Computed values

With harmonic transition-state theory on r²SCAN+rVV10//rev-vdW-DF2, we obtain for the elementary step cyclo[CCCH₂CH₂CCHCHCH₂]* → cyclo[CCCH₂CHCCHCHCH₂]* + H* on the Rh(211) surface (remark: the same calculation in rev-vdW-DF2 missed its lab check on barriers; the slab's lower magnetic state isn't used) a log10 of the forward rate constant in s⁻¹ (200 °C) of 7.5, a log10 of the forward rate constant in s⁻¹ (300 °C) of 8.5, a log10 of the forward rate constant in s⁻¹ (400 °C) of 9.2 and a log10 of the backward rate constant in s⁻¹ (300 °C, per site at unit coverages) of 5.4.

With harmonic transition-state theory on optB88-vdW//rev-vdW-DF2, we obtain for CH₃CH₂OH* + F* -> CH₃CH₂O* + HF* on Ru (0001) (remark: the same calculation in rev-vdW-DF2 missed its lab check on barriers; a lower minimum lies just before the saddle) a log10 of the forward rate constant in s⁻¹ (200 °C, per site at unit coverages) of 11.6, a log10 of the forward rate constant in s⁻¹ (300 °C, per site at unit coverages) of 11.8 and a log10 of the forward rate constant in s⁻¹ (400 °C, per site at unit coverages) of 12.0.

Calculations on the elementary step CHCHCHCHCC* + * → CHCCHCHCC* + H* on Mo(110) with harmonic transition-state theory on r²SCAN+rVV10//rev-vdW-DF2 (remark: the same calculation in rev-vdW-DF2 missed its lab check on barriers) yield a log10 of the forward rate constant in s⁻¹ (200 °C) of 11.6, a log10 of the forward rate constant in s⁻¹ (300 °C) of 11.9, a log10 of the forward rate constant in s⁻¹ (400 °C) of 12.1 and a log10 of the backward rate constant in s⁻¹ (300 °C, per site at unit coverages) of 2.7.

With harmonic transition-state theory on optB88-vdW//rev-vdW-DF2, we obtain for the dissociation of adsorbed HCOOH into adsorbed COOH and H on F-precovered Ir(111) (11.6 F atoms per nm²) (A = 1.03 nm²) (remark: the same calculation in rev-vdW-DF2 missed its lab check on clean surfaces' barriers) a log10 of the forward rate constant in s⁻¹ (200 °C) of 3.4, a log10 of the forward rate constant in s⁻¹ (300 °C) of 5.0, a log10 of the forward rate constant in s⁻¹ (400 °C) of 6.1 and a log10 of the backward rate constant in s⁻¹ (300 °C, per site at unit coverages) of 3.2.